Simulation summary

* Cu$_5$Ge (C2/m): SevenNet-0 (machine-learned potential) bulk modulus 127 GPa
* W2S3Te (R3m): PET-MAD-S 1.6+D3(BJ) (machine-learned potential) bulk modulus 57 GPa
* SrIrCoO$_6$ (P312): PBEsol bulk modulus 105 GPa
* NbMo$_6$ (R-3): MACE-MPA-0 (machine-learned potential) bulk modulus 304 GPa
* Fe$_5$Pt$_4$Pd (P2/m): EAM (force field) bulk modulus 206 GPa
* TaVSi (P-62m): PBEsol bulk modulus 213 GPa
* TlIn$_3$Sc$_4$O$_8$ (Pm): SevenNet-l3i5+D3(BJ) (machine-learned potential) bulk modulus 43 GPa
* Ti$_8$C$_3$P$_2$N$_3$ (P-3m1): MACE-MPA-0 (machine-learned potential) bulk modulus 234 GPa
* BaLa$_8$Ir$_4$ (C2/m): MACE-MPA-0 (machine-learned potential) bulk modulus 35 GPa
* Sr$_2$Zr$_2$Sb$_2$OF$_2$ (I4/mmm): SevenNet-0 (machine-learned potential) bulk modulus 75 GPa
* Co$_3$Pt (I4/mmm): MEAM (force field) bulk modulus 212 GPa
* β-manganese selenide: r2SCAN bulk modulus 57 GPa
* Y$_4$Ni$_2$Si$_3$Ge (Cm): PET-OMat-S (machine-learned potential) bulk modulus 95 GPa
* Ba$_3$Sr$_3$S$_2$Te$_2$Se$_2$ (P2/m): PBEsol bulk modulus 41 GPa
* NbWMo$_2$ (Immm): PET-OMAD-S (machine-learned potential) bulk modulus 241 GPa
* Ba$_2$SrCaO$_4$ (P4/mmm): r2SCAN bulk modulus 86 GPa
* FePd$_8$Ni$_2$ (C2/m): PET-OMat-S (machine-learned potential) bulk modulus 138 GPa
* LaPtGeSi (P21/m): PBEsol (remark: doubtful: it relaxed to a cell whose proportions differ from the given one's by over 8%) bulk modulus 118 GPa
* TiTcPtAl (F-43m): SevenNet-l3i5 (machine-learned potential) bulk modulus 208 GPa
* RhCo$_3$ (Pm-3m): PBEsol bulk modulus 226 GPa
* MgLi2SiS4 (I-42m): PBEsol bulk modulus 46 GPa
* Ti$_3$Co$_2$Cu$_3$ (P-62m): SevenNet-l3i5 (machine-learned potential) (remark: doubtful: it relaxed to a cell whose proportions differ from the given one's by over 8%) bulk modulus 146 GPa
* Ru$_6$Pt (C2/m): PET-OMAD-S (machine-learned potential) bulk modulus 317 GPa
* FeCo$_2$Ni$_2$ (R-3m): MEAM (force field) bulk modulus 197 GPa
* La$_3$Pd$_4$Ga$_4$ (Immm): r2SCAN bulk modulus 83 GPa
* Rb$_2$AgCoCl$_6$ (P-3m1): WC bulk modulus 13 GPa
* Sr3Au2Sn4 (C2/m): MACE-MPA-0 (machine-learned potential) bulk modulus 40 GPa
* SrInAlS$_4$ (P4/nbm): HISS bulk modulus 37 GPa
* Rb2PdBrCl2I (Amm2): PET-MAD-S 1.6+D3(BJ) (machine-learned potential) bulk modulus 13 GPa
* Mg$_3$Y$_3$RhPd$_2$ (P-62m): SevenNet-l3i5 (machine-learned potential) bulk modulus 73 GPa
* Cs$_2$MgSn (Cmcm): BEEF-vdW bulk modulus 9 GPa
* LaAt3 (Cmcm): LDA bulk modulus 20 GPa